First-principles data

α-germanium telluride, interstitial Ar atom by DD-RSH-CAM (remark: the guest may have taken a host atom's site) → closest argon–germanium distance, charge state 0 3.06 angstrom, closest argon–tellurium distance, charge state -2 3.21 angstrom